LaTaN2O(110) surface (Pmc2_1, #26), slab thickness = 9.9 Å
functional: rev-vdW-DF2
remark: doubtful: it includes the strain energy of another functional's geometry
surface energy σ: 1.97 J m-2